| Compound | Space group | System | Functional | Remark | Energy of formation [eV] |
|---|---|---|---|---|---|
| yttrium gold telluride Y$_{7}$Au$_{2}$Te$_{2}$ | Imm2 | neutral vacant tellurium site (8-fold site), 33-atom cell, from the pure elements | HSE06 | doubtful: it includes the strain energy of another functional's geometry | 4.45 |
| intermetallic Y$_{5}$Pd$_{4}$Ga | P4/mmm | neutral vacant gallium site, 40-atom cell, from the pure elements | r²SCAN | - | 1.57 |
| iridium indium oxide IrIn$_{8}$O$_{8}$ | I4/mmm | neutral iridium on the indium site (site 1 of 2), 34-atom cell, from the pure elements | PBEsol | - | 4.19 |
| intermetallic Ta$_{5}$W$_{4}$Pd | P4/mmm | neutral vacant tantalum site (next to 4 Pd, 6 Ta and 4 W), 40-atom cell, from the pure elements | r²SCAN | - | 2.41 |
| Pb2Sn4Se5Te | P3m1 | neutral Pb interstitial, 36-atom cell, from the pure elements | AM05 | doubtful: it includes the strain energy of another functional's geometry | 1.38 |
| Ga$_{9}$NAs$_{8}$ | P31m | neutral vacant arsenic site (site 3 of 3), 36-atom cell, from the pure elements | HSE06 | doubtful: it includes the strain energy of another functional's geometry | 3.24 |
| cadmium mercury sulfide Cd$_{7}$HgS$_{8}$ | P3m1 | neutral mercury on the cadmium site (site 7 of 7), 48-atom cell, from the pure elements | r²SCAN | - | 1.21 |
| InGa6P3Sb4 | Cm | neutral Sb-on-Ga antisite (site 1 of 6), 42-atom cell, from the pure elements | r²SCAN | - | 1.69 |
| Sn$_{4}$SeTe$_{3}$ | P2/c | neutral vacant tellurium site (site 3 of 3), 32-atom cell, from the pure elements | vdW-DF-cx | doubtful: it includes the strain energy of another functional's geometry | 2.26 |
| nickel silicide Ni$_{31}$Si$_{12}$ | P321 | neutral vacant nickel site (site 2 of 8), 43-atom cell, Si-rich | LAK | doubtful: it includes the strain energy of another functional's geometry | 0.54 |
| In7P5Sb2 | P1 | neutral P vacancy (site 4 of 5), 28-atom cell, from the pure elements | PBEsol | - | 2.27 |
| zirconium titanium tantalum nitride ZrTiTa$_{2}$N$_{4}$ | Pmm2 | neutral tantalum on the titanium site, 32-atom cell, from the pure elements | PBEsol | - | 1.15 |
| Ge$_{3}$As$_{2}$P | C2/m | neutral vacant germanium site (next to 3 As and 1 Ge), 36-atom cell, from the pure elements | r²SCAN+D3(BJ) | doubtful: the cell, or its vacuum, may be too small for this result | 2.86 |
| scandium gallium aluminum nitride Sc$_{2}$GaAlN$_{4}$ | I$\bar{4}$ | neutral vacant aluminum site, 32-atom cell, from the pure elements | PBEsol | - | 9.50 |
| Cs$_{4}$TeHI | I4mm | neutral tellurium on the iodine site, 35-atom cell, from the pure elements | SevenNet-l3i5 (machine-learned potential) | - | 1.50 |
| LiSbS$_{2}$ | R$\bar{3}$ | neutral copper in an interstitial position, 48-atom cell, from the pure elements | PET-MAD-S 1.6 (machine-learned potential) | - | -0.14 |